First-principles data

| Crystal | Space group | Case | Theory | Remark | Energy of formation [eV] |
|---|---|---|---|---|---|
| cubic calcium difluoride | - | neutral O$_{i}$ center, Ca-rich case, periodic cell with 24 atoms | MACE-MPA-0 (machine-learned potential) | - | 2.98 |
| AlInO$_3$ | R3c | neutral Al$_{In}$ center, relative to the pure elements, supercell of 40 atoms | GGA-PBE | - | -3.11 |
| CaIrO3 | Cmcm | neutral Ca vacancy, 30-atom cell, from the pure elements | GGA-PBEsol | - | 5.95 |
| elemental silicon (Si) | I4$_1$/amd | neutral Cu$_{i}$ center, 32-atom supercell at -0.8% equibiaxial strain parallel to (001), pure elements as reservoirs | RPBE | doubtful: it includes the strain energy of another functional's geometry | 1.89 |